Computed values

[r²SCAN+rVV10 on r²SCAN geometries] an extra Co atom in organosilicate glass (SiCOH) with one methyl group to three Si, mean over cells' lowest sites (remark: not checked against measurements; the glass is a bond-switching model): (2+/1+) double donor level above the valence band = 1.51 eV, (1+/0) donor level above the valence band = 3.96 eV, acceptor ionization energy (0/1-) = 4.81 eV
[PBEsol ΔSCF on r²SCAN+rVV10 geometries] clean AlN(10-10) surface, N atom (in C9H17HfN2; bonded to 2 C and Hf, and to Al of the surface; one of 2 alike) of reacted HfCp(NMe2)3 (split into C9H17HfN2 (on Al and N) and C2H6N (on Al)), surface coverage 0.59 nm⁻² (remark: its lab check passed, but had no case like this; other products may be lower): E_B(N 1s) (adsorbate-free surface E_vac = 0, calibrated to one experimental line) = 403.89 eV, ΔE_B(N 1s) relative to the substrate line = 2.54 eV